Computed values

According to DFT-LDA, a dilute Mg solute in Zr2AlC MAX phase [P63/mmc] has a heat of solution of magnesium on the aluminum sublattice at the solubility limit of 0.43 eV and a Mg_Al defect relaxation volume ΔV_rel of 4.8 Å3.